{"compound": "amorphous phase of In-Ga-Zn-O with 3:2:1 cation stoichiometry", "system": "O atom (bonded to 3 In and 1 Zn; 2.55 Å from the defect) at an O vacancy holding one H (charge +1; as H on metal; the missing O was bonded to 2 In and 1 Ga; nearest metals In at 1.9 Å, In at 2.1 Å, Ga at 2.7 Å, Ga at 3.1 Å and Ga at 3.4 Å)", "method": "HSE06 on r2SCAN geometries", "remark": "such values missed their lab check; a learned potential made the glass; the sign means little, as η is near 1", "quadrupole coupling C_Q of ¹⁷O [MHz]": 2.18}
{"compound": "In-Zn-O in the amorphous phase (In:Zn at. ratio 5:1)", "system": "O atom (bonded to 3 In; 3.91 Å from the defect) at interstitial H (charge -1; as a hydroxyl; nearest metals In at 2.7 Å, In at 2.7 Å, In at 2.9 Å, In at 3.3 Å and In at 3.3 Å)", "method": "LAK on r2SCAN geometries", "remark": "such values missed their lab check; a learned potential made the glass; metals trap two of the electrons, and in HSE06 such forms are almost never as stable as charge +1; includes a lasting rearrangement of the glass", "quadrupole coupling C_Q of ¹⁷O [MHz]": 4.60}
{"compound": "amorphous phase of In-Ga-Zn-O with 1:4:1 cation stoichiometry", "system": "O atom (bonded to 3 Ga at 1.83 to 2.26 Å), quenched sample no. 8, free of defects", "method": "HSE06 on r2SCAN geometries", "remark": "such values missed their lab check; a learned potential made the glass", "quadrupole coupling C_Q of ¹⁷O [MHz]": 6.86}
{"compound": "amorphous Ga-Zn oxide (Ga:Zn = 1:1)", "system": "O atom (bonded to 2 Ga and 1 Zn; 3.54 Å from the defect) at an O vacancy with one H 2.5 Å away (charge -1; as H on metal; the missing O was bonded to 1 Ga and 2 Zn; the metals nearest to the vacant site are Ga at 1.6 Å, Zn at 1.7 Å, Zn at 2.2 Å, Ga at 2.9 Å and Ga at 3.3 Å)", "method": "HSE06 on r2SCAN geometries", "remark": "such values missed their lab check; a learned potential made the glass; metals trap two of the electrons", "quadrupole coupling C_Q of ¹⁷O [MHz]": 4.15}
{"compound": "In-Zn-O in the amorphous phase (In:Zn at. ratio 1:1)", "system": "O atom (bonded to 3 In; 3.60 Å from the defect) at interstitial H (charge -1; as H on metal; nearest metals In at 1.8 Å, Zn at 2.6 Å, In at 3.1 Å, Zn at 3.1 Å and Zn at 3.1 Å)", "method": "HSE06 on r2SCAN geometries", "remark": "such values missed their lab check; a learned potential made the glass; usually not the lowest form at this charge", "quadrupole coupling C_Q of ¹⁷O [MHz]": 6.64}
{"compound": "Ga-Zn-O in the amorphous phase (Ga:Zn at. ratio 5:1)", "system": "O atom (bonded to 3 Ga; 3.23 Å from the defect) at an O vacancy (charge +2; the missing O was bonded to 2 Ga and 1 Zn; nearest metals Ga at 1.8 Å, Zn at 2.4 Å, Ga at 2.5 Å, Ga at 3.2 Å and Ga at 3.5 Å)", "method": "LAK on r2SCAN geometries", "remark": "such values missed their lab check; a learned potential made the glass", "quadrupole coupling C_Q of ¹⁷O [MHz]": 3.67}
{"compound": "Ga-Zn-O in the amorphous phase (Ga:Zn at. ratio 2:1)", "system": "O atom (bonded to 3 Ga; 3.60 Å from the defect) at interstitial H (charge +1; as a hydroxyl; nearest metals Ga at 2.4 Å, Zn at 2.5 Å, Zn at 2.6 Å, Ga at 2.7 Å and Ga at 3.0 Å)", "method": "HSE06 on r2SCAN geometries", "remark": "such values missed their lab check; a learned potential made the glass; includes a lasting rearrangement of the glass", "quadrupole coupling C_Q of ¹⁷O [MHz]": 4.28}
{"compound": "In-Ga-O in the amorphous phase (In:Ga at. ratio 1:1)", "system": "O atom (bonded to 2 In and 1 Ga; 3.47 Å from the defect) at interstitial H (charge -1; as a hydroxyl; nearest metals Ga at 2.3 Å, In at 2.6 Å, In at 2.7 Å, Ga at 2.7 Å and Ga at 2.7 Å)", "method": "DFT-r2SCAN", "remark": "such values missed their lab check; a learned potential made the glass; metals trap two of the electrons, and in HSE06 such forms are almost never as stable as charge +1; includes a lasting rearrangement of the glass", "quadrupole coupling C_Q of ¹⁷O [MHz]": 2.89, "field-gradient asymmetry η": 0.71}
{"compound": "amorphous phase of In-Ga-Zn-O with 2:3:1 cation stoichiometry", "system": "O atom (bonded to 2 In and 1 Ga at 1.79 to 2.19 Å), quenched sample no. 7, free of defects", "method": "HSE06 on r2SCAN geometries", "remark": "such values missed their lab check; a learned potential made the glass", "quadrupole coupling C_Q of ¹⁷O [MHz]": 6.45}
{"compound": "amorphous In-Zn oxide (In:Zn = 1:2)", "system": "O atom (bonded to 2 In and 2 Zn; 3.78 Å from the defect) at interstitial H (charge -1; as a hydroxyl; nearest metals Zn at 2.2 Å, In at 2.5 Å, Zn at 2.5 Å, Zn at 2.6 Å and Zn at 2.7 Å)", "method": "DFT-r2SCAN", "remark": "such values missed their lab check; a learned potential made the glass; it may ionize in a larger cell; metals trap two of the electrons, and in HSE06 such forms are almost never as stable as charge +1; includes a lasting rearrangement of the glass; the sign means little, as η is near 1", "quadrupole coupling C_Q of ¹⁷O [MHz]": 2.14, "field-gradient asymmetry η": 0.94}
{"compound": "amorphous In2O3", "system": "O atom (bonded to 4 In; 2.76 Å from the defect) at an O vacancy holding one H (charge +1; as H on metal; the missing O was bonded to 4 In; nearest metals In at 2.0 Å, In at 2.4 Å, In at 2.5 Å, In at 2.6 Å and In at 3.4 Å)", "method": "HSE06 on r2SCAN geometries", "remark": "such values missed their lab check; a learned potential made the glass", "quadrupole coupling C_Q of ¹⁷O [MHz]": 4.13}
{"compound": "amorphous In-Ga oxide (In:Ga = 2:1)", "system": "O atom (bonded to 2 In and 2 Ga; 3.90 Å from the defect) at an O vacancy holding one H (charge -1; as H on metal; the missing O was bonded to 1 In and 2 Ga; nearest metals In at 1.7 Å, Ga at 1.9 Å, Ga at 2.4 Å, In at 3.2 Å and Ga at 3.4 Å)", "method": "DFT-r2SCAN", "remark": "such values missed their lab check; a learned potential made the glass; it may ionize in a larger cell; metals trap two of the electrons, and in HSE06 such forms are almost never as stable as charge +1", "quadrupole coupling C_Q of ¹⁷O [MHz]": 3.81, "field-gradient asymmetry η": 0.46}